DFT results

r2SCAN+SOC + Boltzmann transport with a constant mean free path run on Y-Mg-Ga compound YMgGa in P-62m, r2SCAN-optimized geometry (remark: not checked against measurements) finished: transverse orbital magnetoresistance Δρ/ρ (averaged over three axes, with field times mean free path at 100 T nm) = 2.4 %, transverse orbital magnetoresistance Δρ/ρ (averaged over three axes, with field times mean free path at 1000 T nm) = 120 %, longitudinal orbital magnetoresistance Δρ/ρ (averaged over three axes, with field times mean free path at 100 T nm) = 0.73 %, longitudinal orbital magnetoresistance Δρ/ρ (averaged over three axes, with field times mean free path at 1000 T nm) = 13 %
r2SCAN+rVV10 run on otherwise clean Si(001)-(2×1) with one Ge substituent in the nearest equivalent top site unbonded to the site, reaction GeH3* → GeH2* + H* (decomposition of an adsorbed fragment; the group's H moves to a surface Si atom that is three or more bonds from its site, and its Ge atom bonds to a surface Ge atom that is two bonds from its site) at the two atoms of one dimer (Si-GeH3 and Si-H), 2.36 nm² surface cell (remark: this method missed its lab check on barriers; a bare dimer is flat rather than buckled in some state; a lower path may exist; a spin crossing wasn't calculated; a structure isn't fully relaxed) finished: activation barrier = 0.65 eV, reverse barrier = 1.24 eV